DFT results

With r²SCAN, we obtain for double perovskite Ca2O6SbSc an enthalpy of formation of -2.97 eV per atom.
Calculations on Cs3H3S2 (P4/mmm) with r2SCAN+rVV10 yield an enthalpy of formation of -0.77 eV per atom.
With r²SCAN, we obtain for As2HNaZn2 (P3m1) an enthalpy of formation of -0.34 eV per atom.
With r²SCAN, we obtain for SrAg2GeSe4 (I222) an enthalpy of formation of -0.80 eV per atom.
Calculations on Rb3InN2 (R-3m) with GGA-PBE yield an enthalpy of formation of 0.34 eV per atom.
Calculations on CaCdSn2O6 (calcium cadmium tin oxide) (R3) with HSE yield an enthalpy of formation of -1.82 eV per atom.
Calculations on As2BaMg2O8 (R-3) with r²SCAN yield an enthalpy of formation of -2.35 eV per atom.
With r²SCAN, we obtain for La5YF18 (lanthanum yttrium fluoride) (Cm) an enthalpy of formation of -4.49 eV per atom.
Calculations on RaAl2S4 (radium aluminum sulfide) (I422) with r²SCAN yield an enthalpy of formation of -1.70 eV per atom.
With r²SCAN, we obtain for LiYCu2As2 (lithium yttrium copper arsenide) (P-3m1) an enthalpy of formation of -0.82 eV per atom.
Calculations on Ag2Nb4O11 (silver niobium oxide) (Cmm2) with HSE yield an enthalpy of formation of -2.27 eV per atom.
With r2SCAN+rVV10, we obtain for BaMgBiAs (barium magnesium bismuth arsenide) (I4/mmm) an enthalpy of formation of -1.01 eV per atom.